DFT results

| Crystal | Space group | System | Method | Remark | Result | expt. |
|---|---|---|---|---|---|---|
| tetragonal GeO2(100) surface | - | 4.4 Å thick film | DFT-PBE | doubtful: it includes the strain energy of another functional's geometry | surface energy 0.76 J m⁻² | - |
| TiVSi4 | P2/c | (001) surface, 11.5 Å film | rev-vdW-DF2 | doubtful: it includes the strain energy of another functional's geometry | surface energy 2.17 J m⁻² | - |
| CdMnTe2 | P-3m1 | (11-20) surface, 4.1 Å film | DFT (LDA) | - | EA 5.00 eV | - |
| InI | Cmcm | (001) surface, 11.7 Å film | DFT-PBEsol | - | valence band maximum below the vacuum level 5.13 eV | - |
| B20 NiSi(001) surface | - | 4.5 Å thick film | DFT-PBE | - | electron work function 4.67 eV | NiSi (Pnma): work function 4.84 eV |
| AlBN2(11-20) surface | P3m1, no. 156 | 5.7 Å thick film | DFT-PBEsol | - | surface energy 0.86 J m⁻² | - |
| WMoSe3Te | P3m1 | neutral W vacancy, 24-atom cell | r2SCAN+D3(BJ) | - | mean outward displacement of first-shell atoms from the defect site 0.002 angstrom; maximum atomic displacement in the host lattice 0.071 angstrom | - |
| YSc2In2N5(100) surface | C2/m, no. 12 | 19.0 Å thick film | DFT-PBE | - | computed energy gap 0.00 eV | - |